Computed values

Crystal, Symmetry, Theory, a-axis resistivity at room temperature [μΩ-cm], c-axis resistivity at room temperature [μΩ-cm], observed
L10 PtCo, "P4/mmm, #123", DFT (PBEsol), 3.6, 4.5, "PtCo (ordered face-centred tetragonal, P4/mmm): resistivity = 27 μΩ cm (slowly cooled, 23 wt% Co, approximate value)"